Calculated properties

- tetragonal Cu2GaN2I [I-4m2, no. 119]: BLYP near-Fermi-level density of states (DOS, window half-width ≈ 0.2 eV) 0.384 states/eV per atom, Hill shear modulus 28.93 GPa, Hill Young's modulus EH 78.52 GPa, elastic tensor component C11 155.4 GPa, elastic tensor component C12 107.6 GPa, elastic tensor component C13 56.60 GPa
- tetragonal Cd2HfZrO6 [P4/mmm, no. 123]: optB88-vdW (remark: doubtful) near-Fermi-level density of states (DOS, window half-width ≈ 0.2 eV) 0.085 states/eV per atom